First-principles data

Task: estimate the PBE0-D3(BJ)//ωB97X-D3(BJ) result for gaseous AlMe(OtBu) (name: (tert-butoxo)(methyl)aluminium) (remark: not checked against measurements).
Answer: vertical ionization energy 7.09 eV, IP_ad 6.27 eV, electron affinity at the fixed neutral geometry 0.66 eV, adiabatic EA 0.96 eV and negative-ion vertical detachment energy 1.20 eV

Q: What does PBE0-D3(BJ)//ωB97X-D3(BJ) give for gaseous InMe(OSiMe3) (name: methyl(trimethylsiloxo)indium) (remark: not checked against measurements)?
A: The vertical ionization energy is 7.46 eV, the IP_ad is 6.39 eV, the electron affinity at the fixed neutral geometry is 1.39 eV, the adiabatic EA is 1.83 eV and the negative-ion vertical detachment energy is 2.16 eV.

Task: estimate the CCSD(T)//ωB97X-D3(BJ) result for gaseous WO(OH) (name: hydroxooxotungsten) (remark: not checked against measurements).
Answer: vertical ionization energy 8.73 eV, IP_ad 8.10 eV and electron affinity at the fixed neutral geometry 1.39 eV

Q: What does B2GP-PLYP-D3(BJ)//ωB97X-D3(BJ) give for gaseous CF3CF2CHF2 (name: 1,1,1,2,2,3,3-heptafluoropropane)?
A: The vertical ionization energy is 13.02 eV and the IP_ad is 11.83 eV.

Q: What does r2SCAN-D4//ωB97X-D3(BJ) give for gaseous MoO2Cl2(SMe2) (name: dichloro(dimethyl sulfide)dioxomolybdenum) (remark: not checked against measurements)?
A: The vertical ionization energy is 9.67 eV, the AIE (cation rearranges) is 8.54 eV, the electron affinity at the fixed neutral geometry is 1.48 eV, the adiabatic EA is 2.10 eV and the negative-ion vertical detachment energy is 2.32 eV.

Task: estimate the B2GP-PLYP-D3(BJ)//ωB97X-D3(BJ) result for gaseous MoOFCl (name: chlorofluorooxomolybdenum) (remark: not checked against measurements).
Answer: vertical ionization energy 9.57 eV, IP_ad 9.23 eV, electron affinity at the fixed neutral geometry 1.75 eV, adiabatic EA 1.87 eV and negative-ion vertical detachment energy 1.91 eV

Q: What does r2SCAN-D4//ωB97X-D3(BJ) give for gaseous HfF4(PMe3) (name: tetrafluoro(trimethylphosphine)hafnium) (remark: not checked against measurements)?
A: The vertical ionization energy is 9.50 eV and the IP_ad is 8.23 eV.

Task: estimate the PBE0-D3(BJ)//ωB97X-D3(BJ) result for gaseous LaCl3(SMe2) (name: trichloro(dimethyl sulfide)lanthanum) (remark: not checked against measurements).
Answer: vertical ionization energy 9.93 eV, IP_ad 8.72 eV, electron affinity at the fixed neutral geometry 0.35 eV, adiabatic EA 0.82 eV and negative-ion vertical detachment energy 1.25 eV

Task: estimate the CCSD(T)//ωB97X-D3(BJ) result for gaseous CHBr3 (name: tribromomethane).
Answer: vertical ionization energy 10.41 eV

Q: What does ωB97M-V//ωB97X-D3(BJ) give for gaseous FeBr2(CO)4 (name: dibromotetracarbonyliron) (remark: not checked against measurements)?
A: The vertical ionization energy is 9.07 eV, the IP_ad is 8.71 eV, the electron affinity at the fixed neutral geometry is 1.52 eV, the adiabatic EA is 2.22 eV and the negative-ion vertical detachment energy is 3.22 eV.

Task: estimate the r2SCAN-D4//ωB97X-D3(BJ) result for gaseous TiEtCl3 (name: trichloro(ethyl)titanium) (remark: not checked against measurements).
Answer: vertical ionization energy 9.73 eV, IP_ad 8.96 eV, electron affinity at the fixed neutral geometry 1.34 eV, adiabatic EA 1.86 eV and negative-ion vertical detachment energy 2.19 eV

Q: What does PBE0-D3(BJ)//ωB97X-D3(BJ) give for gaseous V(OMe)2 (name: dimethoxovanadium) (remark: not checked against measurements)?
A: The vertical ionization energy is 7.25 eV, the IP_ad is 7.11 eV, the electron affinity at the fixed neutral geometry is 0.12 eV, the adiabatic EA is 0.16 eV and the negative-ion vertical detachment energy is 0.15 eV.